Calculated properties

Sb2Te3, recoiling Te atom, tetradymite structure, bonded to 6 Sb, 140-atom cell at 0 K, at r2SCAN+rVV10's lattice, kicked about 3° off [10-10], 36° from pointing at a bonded neighbour, on a line that passes 1.9 Å from the Sb atom 2.6 Å ahead, one trajectory after a recoil of 10.9 eV / r²SCAN (remark: not checked against measurements) / potential energy over the perfect crystal's (at the trajectory's highest frame): 8.31 eV